DFT results

* AlAsO4 in P6222: QSGW calculated band-gap energy 9.79 eV
* YCuO$_{2}$(10$\bar{1}$0) (P6$_{3}$/mmc)/CaH$_{2}$(001) (Pnma) junction: r2SCAN+rVV10 with HSE06 band edges valence band offset E$_{v}$(YCuO$_{2}$) − E$_{v}$(CaH$_{2}$) 0.494 eV, conduction band offset E$_{c}$(YCuO$_{2}$) − E$_{c}$(CaH$_{2}$) 0.293 eV
* V$_{2}$AlC(0001) (P6$_{3}$/mmc) on NiSi(111) (Pnma): r2SCAN+rVV10 ideal work of separation 5.06 J/m^2, shortest film–substrate distance 2.37 angstrom, work function difference (V$_{2}$AlC minus NiSi) 0.163 eV
* CaSi/Ge(110) metal-semiconductor junction: r2SCAN with HSE06 band edges Schottky barrier height for electrons 0.578 eV, Schottky barrier height for holes 0.0750 eV